Calculated properties

Calculations on a Σ11(332) grain boundary in Cu with S in hole 2 and its roomy atom taken out and its tight atom taken out with PET-MAD (a learned potential) yield a segregation energy per defect of -0.771 eV and an excess free volume of 0.804 Å.